Calculated properties

reaction Rh(acac)(cod)* → Rh(CH3C(O)CHC(CH2)O)(cod)* + H* on Rh(111) precovered with 15.9 Zn per nm², 1.57 nm² cell, acac: acetylacetonate, cod: 1,5-cyclooctadiene by harmonic transition-state theory on rev-vdW-DF2 (remark: this method missed its lab check on clean surfaces' barriers; may be too fast, as any rise to the separated fragments isn't counted) -> log10(kf/s⁻¹) at 200 °C -0.7, log10(kf/s⁻¹) at 300 °C 1.6, log10(kf/s⁻¹) at 400 °C 3.1, base-10 logarithm of the reactive sticking coefficient at 300 °C -9.6
CH₃OH* → CH₃* + OH* on ruthenium(10-15) with a preadsorbed cymene layer of 0.6 molecules per nm², 1.69 nm² cell, cymene: p-cymene by harmonic transition-state theory on RPBE//rev-vdW-DF2 (remark: the search may have missed a lower arrangement of the layer) -> log10(kf/s⁻¹) at 200 °C -1.7, log10(kf/s⁻¹) at 300 °C 1.0, log10(kf/s⁻¹) at 400 °C 2.9, base-10 logarithm of the per-site reverse rate constant in s⁻¹ at 300 °C and unit coverages -10.4, base-10 logarithm of the reaction probability per incident gas molecule at 300 °C, if not blocked by the layer -13.2
reaction Ir(C2H4)2(acac)* → Ir(CH3C(O)CC(CH3)O)(C2H4)2* + H* on Ir(111) precovered with 11.2 Al per nm², 1.61 nm² cell, acac: acetylacetonate by harmonic transition-state theory on RPBE//rev-vdW-DF2 (remark: the surface itself rearranges; an adsorbed state may be short-lived; the barrier may be too high, as the path starts above the reactants' lowest state; the search may have missed a lower arrangement of the layer; may be too fast, as any rise to the separated fragments isn't counted) -> log10(kf/s⁻¹) at 200 °C -4.5, log10(kf/s⁻¹) at 300 °C -1.2, log10(kf/s⁻¹) at 400 °C 1.2